Crystal  Space group  Method  Theoretical band-gap energy [eV]
LuScTa2O8  Cm  LDA  3.6